Simulation summary

La₆Al₂O (space group No. 225), neutral La vacancy, 36-atom cell by r2SCAN => mean outward displacement of first-shell atoms from the defect site 0.075 Å, maximum displacement of a host atom from its unrelaxed position 0.352 Å
Ti₈Fe₆IrRh (space group No. 139) by r2SCAN (remark: doubtful) => mean density of states in a window of roughly ±0.4 eV centred on E_F 0.560 states/eV per atom, spin polarization near the Fermi level 17.27 %, largest single-site spin moment (m_max) 1.459 Bohr magnetons, mixing energy relative to Ti₄Fe₃Rh and Ti₄Fe₃Ir in the P4/mmm structure -1.979 meV atom⁻¹